Simulation summary

When MnAsO4 (P21/c) is calculated with r2SCAN+U, the elastic stiffness C44 is 61.1 GPa, the elastic stiffness C55 is 51.5 GPa, the elastic stiffness C66 is 38.3 GPa, the elastic stiffness C15 is -19.7 GPa, the elastic stiffness C25 is -15.8 GPa and the elastic stiffness C35 is -34.9 GPa.